Calculated properties

| Compound | Symmetry | experimental value | Theory | Theoretical E$_{gap}$ [eV] |
|---|---|---|---|---|
| HgZnGe$_2$O$_6$ | No. 15 | - | DFT-HSE06 | 3.1 |
| Sc$_2$GeSe | No. 141 | - | DFT-r2SCAN | 0.0 |
| Na$_6$LaSb$_3$ (sodium lanthanum antimonide) | No. 166 | - | DFT-r2SCAN | 1.0 |
| PbCd15Ga16O16N16 | P1 | - | DFT-HSE06 | 1.4 |
| RbBiO$_2$ (rubidium bismuth oxide) | No. 15 | - | G0W0 with spin-orbit coupling | 3.7 |
| KSiTe$_2$ | No. 42 | - | DFT-HSE06 | 2.1 |
| Zn$_5$Re$_2$N$_8$ (zinc rhenium nitride) | No. 119 | - | DFT-HSE06 | 1.9 |
| Pt19Ag6Au5B4 | Pm | - | DFT-r2SCAN | 0.0 |
| NaCu$_3$S$_2$ (sodium copper sulfide) | No. 122 | - | DFT-HSE06 | 2.1 |
| CaInPTe | No. 186 | - | DFT-HSE06 | 0.6 |
| bismuthinite (bismuth sulfide) | No. 62 | band gap = 1.3 eV (298 K) | G0W0 with spin-orbit coupling | 1.5 |
| Ca$_8$As$_2$S$_5$ | No. 36 | - | r2SCANh | 1.6 |